According to r²SCAN, Cl substituting for Ti at the metastable form of the coincidence interface of C54 TiSi2(001) with N-terminated wurtzite AlN(000-1) (1 solute atom/0.79 nm², supercell matching 4:9 surface cells, rotation θ = 0.1°, ε(AlN) = 2.5%, 1.9%, with a < b < c) (remark: this method missed its lab check; an idealized interface, with no sites tried inside the AlN; the clean interface may be only metastable; a lower, rearranged form isn't counted; the conductor would break within itself first) has a Rice-Wang change in the work of separation per solute atom (negative if embrittling) (solute on the TiSi2 fracture surface) of -2.27 eV and a change in the work of separation per area (solute on the TiSi2 fracture surface) of -0.46 J/m².
According to GGA-PBEsol, orthorhombic Pca2₁ Hf0.5Zr0.5O2 (-1% biaxial strain relative to the polar phase's (111) plane, lowest-energy orientation for this phase, one Hf16Zr16O64 SQS cell) (remark: not checked against measurements) has a shortest edge of the pseudocubic cell of 5.017 Å, a middle edge of the pseudocubic cell of 5.040 Å and a longest edge of the pseudocubic cell of 5.217 Å.
At the PBE0-D3(BJ)//ωB97X-D3(BJ) level, gaseous Ir(O2CH) (name: (formato)iridium) (remark: not checked against measurements; a ground state's spin is unsure) shows a vertical ionization energy of 8.57 eV, an adiabatic ionization energy of 8.04 eV, a vertical electron affinity of 1.40 eV, an adiabatic electron affinity (the anion is rearranged) of 2.01 eV and an anion vertical detachment energy (the anion is rearranged) of 2.30 eV.
At the transition-state theory on rev-vdW-DF2//r²SCAN+rVV10 (no better than guessing on published processes) level, the initial uptake of tetrakis(tert-butoxo)hafnium after the inhibitor bis(dimethylamino)dimethylsilane (100 Pa; a layer with a one-molecule gap in each cell wherever it stays) on clean W(110) vs. a-Si3N4, σ(NH2) = 4.3 nm⁻², σ(NH) = 4.3 nm⁻² (at 10 Pa precursor) (remark: this method missed its lab check on sticking probabilities; first steps on ideal surfaces, not a film's selectivity; one patch of a glass that a learned potential made; the slab has a lower form; this approach missed its lab check on selectivity; uptake on W(110) is rough) shows a log10 of the uptake rate on W(110) over that on Si3N4 (150 °C) of -6.9, a log10 of the uptake rate on W(110) over that on Si3N4 (250 °C) of -5.6 and a log10 of the uptake rate on W(110) over that on Si3N4 (350 °C) of -4.8.
According to RPBE//rev-vdW-DF2, CH3 adsorbed on the Si-terminated C54 TiSi2(111) surface (remark: the same calculation in rev-vdW-DF2 missed its lab check) has an adsorption energy (negative if bound) of -1.72 eV and a formation energy (against CH4(g) and H2(g)) of 0.65 eV.
According to GGA-PBEsol, the band of the O-H stretch of OH bonded to Si (2 modes per cell) at the reacting site before the step O-H* + SiCl4 → O-SiCl3* + HCl on amorphous SiO2 slab bearing 4.1 OH per square nanometer of surface (simulation cell of 1.5 nm²) (remark: such values missed their lab check in r2SCAN+rVV10; one small patch, and a learned potential made the glass) has a harmonic wavenumber (intensity-weighted mean) of 3742 cm-1.
At the harmonic transition-state theory on rev-vdW-DF2 level, the reaction W(C2H4)Br* → W(C2H4)* + Br* on W(110) (remark: this method missed its lab check on barriers) shows a log10 of the forward rate constant in s⁻¹ (200 °C) of 7.5, a log10 of the forward rate constant in s⁻¹ (300 °C) of 8.3, a log10 of the forward rate constant in s⁻¹ (400 °C) of 8.9 and a log10 of the backward rate constant in s⁻¹ (300 °C, per site at unit coverages) of 11.1.
At the rev-vdW-DF2 level, host-atom diffusion in bulk Mo (remark: the same calculation in r2SCAN missed its lab check) shows a formation energy of the Mo vacancy of 2.86 eV and a formation energy of the Mo self-interstitial of 7.53 eV.
According to r²SCAN, a Ga atom (bonded to 4 O; 3.79 Å from the defect) at an O vacancy holding one H (charge -1; as H on metal; the missing O was bonded to 3 Ga; nearest metals Ga at 1.4 Å, Zn at 2.0 Å, Ga at 2.3 Å, Zn at 3.0 Å and Ga at 3.2 Å) in amorphous In-Ga-Zn-O (In:Ga:Zn = 1:2:1) (remark: not checked against measurements; a learned potential made the glass; metals trap two of the electrons, and in HSE06 such forms are almost never as stable as charge +1; without the cell's charged background, about 0.2 eV higher per unit of positive charge; with the core hole its sign may differ) has an initial-state Ga 1s binding-energy shift (relative to its element's mean in the defect-free film) of -0.04 eV and an initial-state Ga 1s binding-energy shift (relative to the same atom without the defect) of 0.11 eV.
According to optB88-vdW//rev-vdW-DF2, the reaction 3/2 MoSi2(s) + MoO2Br2(g) → 1/2 Mo5Si3(s) + SiO2(s) + 1/2 SiBr4(g) (remark: this method missed its lab check, putting depositions too far uphill) has an electronic reaction energy of -4.32 eV, a reaction free energy with each gas at 1 bar (200 °C) of -3.65 eV, a reaction free energy with each gas at 1 bar (300 °C) of -3.52 eV and a reaction free energy with each gas at 1 bar (400 °C) of -3.40 eV.
According to HSE06 on r²SCAN geometries, an O atom (bonded to 2 Ga and 1 Zn; 2.76 Å from the defect) at an O vacancy (charge +2; the missing O was bonded to 2 Ga and 2 Zn; nearest metals Ga at 1.8 Å, Zn at 2.3 Å, Zn at 2.6 Å, Ga at 2.6 Å and Zn at 3.0 Å) in amorphous oxide of Ga and Zn in the atomic ratio 2:1 (remark: such values missed their lab check; a learned potential made the glass; includes a lasting rearrangement of the glass) has a quadrupole coupling C_Q of ¹⁷O of 6.56 MHz.
According to B3LYP-D4/C-PCM with no outer waters, aqueous [Cr(NH3)2(OH)(H2O)3]²⁺ (octahedral, quartet) has a highest harmonic wavenumber of 3805 cm-1.
At the ωB97X-D3(BJ) level, gaseous Nb(O)Me3⁻ (doublet, anion of: trimethyloxoniobium) shows a zero-point energy of 2.845 eV.
According to r²SCAN+rVV10, single Cu atom on freestanding pristine hexagonal bilayer SiO2 (where the atom settles on the sheet) has a Bader charge of Cu of 0.07 e, a Hirshfeld moment of Cu of 0.80 μB, a net spin moment of 1 μB, a shortest Cu-O distance of 3.09 Å and a shortest Cu-Si distance of 3.74 Å.
At the DD-RSH-CAM level, Cu(i) in CuAu-I Ga0.5Al0.5As (ordered alloy) shows a distance from the Cu atom to its nearest neighbour, As (charge +1) of 2.50 Å and a distance from the Cu atom to its nearest neighbour, As (charge 0) of 2.51 Å.
At the optB88-vdW//rev-vdW-DF2 level, the TaN(10-11) surface reaction NH2N* → NHN* + H* (ε phase, N-terminated slab) (remark: not checked against measurements) shows a reaction energy (each species adsorbed separately) of -1.19 eV.
According to HSE06 on r²SCAN geometries, an In atom (bonded to 5 O; to 6 O without the defect; 2.43 Å from the defect) at an O vacancy (charge +2; the missing O was bonded to 2 In, 1 Ga and 1 Zn; nearest metals Zn at 2.2 Å, Ga at 2.4 Å, In at 2.4 Å, In at 2.6 Å and Zn at 3.5 Å) in amorphous In-Ga-Zn-O (In:Ga:Zn = 2:1:1) (remark: such values missed their lab check, which had only other elements; a learned potential made the glass) has a quadrupole coupling C_Q of ¹¹⁵In of 164 MHz.
At the PBE0-D3(BJ)//ωB97X-D3(BJ) level, the gas-phase dissociation ZrMeCl → ZrMe + Cl (remark: not checked against measurements; a ground state's spin is unsure) shows a bond dissociation energy at 0 K of 5.30 eV.
At the r²SCAN+rVV10 level, the etch step *Hf + *OH + HBr(g) → *Hf-Br + H2O(g) (HBr turning OH into H2O; once the site has reacted with 1 HBr) on bare monoclinic HfO2(001) (1.06 nm² cell) (remark: the reference surface relaxed to a lower form; the saddle covers only a later part of the step; the surface is metastable, as it has a lower form) shows a Bader charge of the reacting O atom at the transition state of -1.32 e, a Bader charge of the reacting Br atom at the transition state of -0.33 e and a Bader charge of the reacting H atom at the transition state of 0.34 e.
At the transition-state theory on r²SCAN+rVV10 level, bis(ethylcyclopentadienyl)ruthenium adsorbed on a full inhibitor layer of trimethoxy(propyl)silane (bound by Si(nPr)(OMe)3 + H* → SiC5H13O2* + CH4O; 2.0 per nm²), less one molecule per cell, on amorphous TiO2 surface bearing 4.1 OH groups per nm² (supercell area of 1.46 nm²) (remark: not checked against measurements; one patch of a glass that a learned potential made; with estimated vibrations) shows a Arrhenius activation energy of molecular desorption (250 °C) of 0.83 eV, a log10 of the prefactor of molecular desorption in s⁻¹ (250 °C) of 18.2, a log10 of the rate constant of molecular desorption in s⁻¹ (150 °C) of 8.3, a log10 of the rate constant of molecular desorption in s⁻¹ (250 °C) of 10.3 and a log10 of the rate constant of molecular desorption in s⁻¹ (350 °C) of 11.5.
According to r²SCAN, an O atom (bonded to 1 Ga and 2 Zn; 2.81 Å from the defect) at interstitial H (charge +1; as a hydroxyl; nearest metals In at 2.3 Å, Zn at 2.4 Å, Zn at 2.4 Å, Ga at 2.7 Å and In at 2.8 Å) in amorphous phase of InGaZnO4 (3 K/ps quench) (remark: such values missed their lab check; a learned potential made the glass; includes a lasting rearrangement of the glass) has a quadrupole coupling C_Q of ¹⁷O of 3.57 MHz and a field-gradient asymmetry η of 0.07.
At the rev-vdW-DF2 level, IrH/IrAl(110) with mixed Al/Ir termination (remark: this method missed its lab check) shows a formation energy (against Ir(s) and H2(g)) of 1.18 eV.
According to r²SCAN-D4/SMD//B3LYP-D4 with 12 explicit outer waters, the complexation equilibrium Au(H2O)2⁺ + C3H4N2 = Au(C3H4N2)(H2O)⁺ + H2O in aqueous medium (ligand, in any protonation state: pyrazole) (remark: the same calculation in ωB97M-V/SMD missed its lab check; the method's mean absolute error on like measurements is 1.9 log units) has a log10 of the binding constant at 25 °C of 9.8.
At the r²SCAN+rVV10//rev-vdW-DF2 level, the dissociation of adsorbed CH2CH2OH into adsorbed CH2CHOH and H on Ir(111) (remark: the same calculation in rev-vdW-DF2 missed its lab check) shows an activation barrier from the adsorbed reactant of 0.67 eV.